Calculated properties

formula & system & functional & remark & result \\
\hline
methylated amorphous SiO₂ with 2.8 Si-CH₃/nm² and 1.4 OH/nm² (model of SiOCH) & full inhibitor layer of pivalic acid (bound by tBuCOOH + OH* → C5H9O2* + H2O), 1.45 nm² supercell, coverage of 0.7 molecules/nm² & r²SCAN+rVV10 & another form might fill its gaps; one patch of a glass that a learned potential made; the slab may have a lower form; this layer may not form & highest occupied state of the slab referenced to the vacuum level -6.62 eV; conduction band minimum of the slab relative to vacuum -1.03 eV \\
a-Si₃N₄ (NH₂ areal density = 4.3 nm⁻², NH areal density = 4.3 nm⁻²) & etch step (*N)SiF3 + HF(g) + H2O(g) → *NH + H2O(g) + SiF4(g) (HF breaking the last Si-N back bond, with H2O as the proton's relay; once the site has reacted with 2 HF; the site also has a dative bond to *NH2), attack on the 1.72 Å bond of Si, initially 1.61, 1.61 and 1.63 Å from its three F neighbours and 1.72 and 2.15 Å from its two N neighbours, 1.16 nm² slab cell & r²SCAN+rVV10 & one patch of a glass that a learned potential made; one site of one small amorphous model; the surface is metastable, as it has a lower form & vacuum-aligned HOMO level of the starting slab -4.94 eV; vacuum-aligned LUMO level of the starting slab -0.98 eV \\
H-Si(111) surface with each top Si atom singly terminated & etch step (*Si)3Si• + CF4(g) → (*Si)3SiF + CF3(g) (the dangling bond taking F from CF4), 1.15 nm² slab model & r²SCAN+rVV10 & its k-points omit Γ, so the gap may be too wide & vacuum-aligned HOMO level of the starting slab -5.06 eV; vacuum-aligned LUMO level of the starting slab -3.96 eV; highest occupied eigenvalue of the reacted slab, referenced to the vacuum level, with no gas-phase products present -5.25 eV \\
HF-dosed m-HfO₂(-111), initially clean, at an uptake of 1.5 HF nm⁻² & A = 1.31 nm² per surface cell & r²SCAN+rVV10 & - & E_VBM − E_vac of the slab -6.83 eV; conduction band minimum of the slab relative to vacuum -2.34 eV \\
a-Al₂O₃ with a surface OH coverage of 7.2 per nm² & full inhibitor layer of tris(dimethylamino)(methyl)silane (bound by SiMe(NMe2)3 + H* → SiC5H15N2* + C2H7N), 1.11 nm² supercell, coverage of 1.8 molecules/nm² & r²SCAN+rVV10 & one patch of a glass that a learned potential made; the full layer is bonded otherwise than a lone molecule; the slab has a lower form & highest occupied state of the slab referenced to the vacuum level -4.72 eV; conduction band minimum of the slab relative to vacuum -1.75 eV \\